Simulation summary

Within PBEsol on HSE06 geometries, an N dangling bond (backed by three Ga) (charge 0; spin moment 1 μB; 1.2 Å into the Al0.25Ga0.75N from the interface at the N face (000-1) of Al0.25Ga0.75N; nearest its centre are N at 0.0 Å, Ga at 1.9 Å and Ga at 1.9 Å) in a stack of Al₂O₃/Al₀.₂₅Ga₀.₇₅N(0001) stack (remark: atoms' shifts narrowly missed their lab check; one small model of the interface; the glass has partly ordered) is found to have a defect-induced initial-state N 1s core-level shift for one atom 0.0 Å from the defect center of 0.32 eV, a change in Ga 2p binding energy on introducing the defect (initial-state model, 2-atom average at 1.9 Å from the defect centre) of -0.04 eV, a defect-induced initial-state Ga 2p core-level shift for one atom 2.0 Å from the defect center of -0.03 eV, a defect-induced initial-state Ga 2p core-level shift for one atom 2.9 Å from the defect center of 0.01 eV, a change in N 1s binding energy on introducing the defect (initial-state model, 3-atom average at 3.0 Å from the defect centre) of 0.06 eV and a change in N 1s binding energy on introducing the defect (initial-state model, 5-atom average at 3.2 Å from the defect centre) of -0.01 eV.
Within HISS, an O vacancy near the interface of Al2SiO5 on GaN(0001) (5.0 Å into the amorphous Al2SiO5 from interface 1, the Ga face, (0001), of GaN against Al2SiO5, total charge 0, reaction: the O vacancy + H2 → 2 H on its cations) (remark: one path at one site in one model; may include a change elsewhere in the stack; not checked against measurements) is found to have an activation barrier in the forward direction of 1.94 eV, an E_a,rev of 2.67 eV and a total-energy change from initial to final state of -0.73 eV.
gaseous ZnCl(OEt) (name: chloro(ethoxo)zinc) was studied in binary-encounter-Bethe (BEB) theory on G0W0 levels//ωB97X-D3(BJ) (remark: not checked against measurements), where its total electron-impact ionization cross section Q_ion(100 eV) equals 13.3 Å², its total electron-impact ionization cross section Q_ion(200 eV) equals 11.2 Å², its total electron-impact ionization cross section Q_ion(500 eV) equals 7.01 Å² and its total electron-impact ionization cross section Q_ion(1000 eV) equals 4.41 Å².
the first transition state in the aqueous cleavage of the In-O bond of In(OH)2(H2O)-OSn(OH)3 (a cluster model of an oxide of In, Ga, Zn or Sn, such as IGZO or ITO) by HF (3 further explicit waters, etchant at 1 mol/L, a path on which the metal first binds the new group; at this point: In-F forms and 2 H transfers) was studied in ωB97M-V/SMD//B3LYP-D4, where its WBI of the In–O bond to the leaving group equals 0.36, its partial charge on the central In from IAO population analysis equals 1.61 e, its intrinsic atomic orbital (IAO) charge of the departing oxygen equals -0.88 e and its In-F WBO (bond being formed) equals 0.12.